Simulation summary

At the DFT-PBEsol level, CrPb2 [P6222] shows a mean density of states in a window of roughly ±0.2 eV centred on EF of 0.673 states/eV per atom, a spin polarization near EF of -3.08 % and a largest local spin magnetic moment μ_spin of 3.510 μB. At the AM05 level, monoclinic intermetallic MnFe6 [C2/m, monoclinic] (uniaxially strained by +3% along [010]) (remark: not the ground state; doubtful) shows a mean density of states in a window of roughly ±0.2 eV centred on EF of 1.643 states/eV per atom, a spin polarization near EF of -4.89 % and a largest local spin magnetic moment μ_spin of 1.024 μB. At the HLE17 level, cubic intermetallic Ru7Co [Fm-3m, cubic] shows a mean density of states in a window of roughly ±0.2 eV centred on EF of 1.200 states/eV per atom. At the HSE12s level, rhombohedral lanthanum telluride La4Te3 [R-3m, rhombohedral] shows a mean density of states in a window of roughly ±0.2 eV centred on EF of 0.605 states/eV per atom.